First-principles data

[GW (G₀W₀@HSE06)] orthorhombic Sc3YBN5 (Imm2): energy at which optical absorption first reaches 10 per micrometre = 1.990 eV, 589 nm reflectivity = 31.51 %, index of refraction at 589 nm = 3.451, optical constant k at λ = 589 nm = 0.587, index of refraction at 193 nm = 2.239, optical constant k at λ = 193 nm = 1.406
[DFT-r2SCAN] cubic BiInRb2Br6 (Fm-3m), fixed Rb2InBiI6 cell: energy at which optical absorption first reaches 10 per micrometre = 2.631 eV, 589 nm reflectivity = 17.14 %, index of refraction at 589 nm = 2.407, optical constant k at λ = 589 nm = 0.115, index of refraction at 193 nm = 1.296, optical constant k at λ = 193 nm = 0.372